crystal; symmetry; case; functional; remark; result
AgSO₄; I4̄; -; rMS-RPBEl; doubtful: it relaxed to a cell whose proportions differ from the given one's by over 8%; density of electronic states g(E) within roughly 0.2 eV on either side of the Fermi level 0.637 states/eV per atom
SnPtU; P6̄2m; -; HSE06 hybrid DFT; -; "density of electronic states g(E) within roughly 0.2 eV on either side of the Fermi level 0.379 states/eV per atom; near-EF spin polarization 62.98 %; highest spin moment of any atom 2.622 Bohr magnetons"
Zr2HfPdSi4; Pm; -; r2SCAN meta-GGA; -; density of electronic states g(E) within roughly 0.2 eV on either side of the Fermi level 0.462 states/eV per atom
In₄Ag₃LiBa₂; P4̄m2; -; SCAN; -; density of electronic states g(E) within roughly 0.2 eV on either side of the Fermi level 0.572 states/eV per atom
InCo₂Fe₂; R3̄m; -; DFT-LDA; -; "density of electronic states g(E) within roughly 0.2 eV on either side of the Fermi level 0.650 states/eV per atom; near-EF spin polarization -33.96 %; VRH shear modulus G 69.95 GPa; aggregate Young's modulus Y (VRH) 188.1 GPa; stiffness matrix element C11 348.5 GPa; stiffness matrix element C12 147.8 GPa"
Ru₂TbCP; Cmcm; -; DFT (PBEsol); -; "density of electronic states g(E) within roughly 0.2 eV on either side of the Fermi level 1.716 states/eV per atom; near-EF spin polarization -79.95 %; highest spin moment of any atom 5.769 Bohr magnetons"
NaCl-type YAs; -; -; HSE06 hybrid DFT; -; density of electronic states g(E) within roughly 0.2 eV on either side of the Fermi level 0.062 states/eV per atom
rock salt CdO; -; under biaxial strain of +2% in the (001) plane; vdW-DF3-opt1; -; "density of electronic states g(E) within roughly 0.2 eV on either side of the Fermi level 0.189 states/eV per atom; average band velocity magnitude at EF 2.334 10⁵ m/s"